{"formula": "K2AgNbO4", "sg": "Amm2", "xc": "r2SCAN", "optical dielectric constant": 4.48, "frequency of the softest optical mode at the Brillouin-zone center [cm^-1]": 89, "highest phonon frequency at Γ with the non-analytical term correction [cm^-1]": 795, "mean wavenumber of the polar vibrational modes [cm^-1]": 156}
{"formula": "HgAs2O6", "sg": "P-31m", "xc": "r2SCAN", "optical dielectric constant": 4.35, "frequency of the softest optical mode at the Brillouin-zone center [cm^-1]": 97, "highest phonon frequency at Γ with the non-analytical term correction [cm^-1]": 752}
{"formula": "orthorhombic KIn(CO3)2", "sg": "Pbcn", "xc": "r2SCAN", "optical dielectric constant": 2.67, "frequency of the softest optical mode at the Brillouin-zone center [cm^-1]": 45, "highest phonon frequency at Γ with the non-analytical term correction [cm^-1]": 1593}
{"formula": "hexagonal GaSe", "sg": "P-6m2", "xc": "r2SCAN", "optical dielectric constant": 6.86, "lab value": "electronic permittivity = 6.71 (ε, single crystal, in the basal plane, 298 K, reflectance and transmittance)"}